Simulation summary

ThZnC in Cmcm
functional: r2SCAN
computed E_gap: 0.3 eV

HNb3Sn in Ama2
functional: r2SCAN
V/N: 15 Å³ per atom

KZr3C2O2 in R-3m
functional: PBEsol
ΔHf: -1.8 eV per atom

CGaHfV in P-6m2
functional: PBE
net spin moment: 0.0 μ_B/atom